{"compound": "In2GaAsSb2", "space_group": "P3m1, trigonal", "system": "(11-20) slab, film thickness 8.8 Å", "method": "PET-OMat-S (machine-learned potential)", "surface energy [J/m2]": 0.38}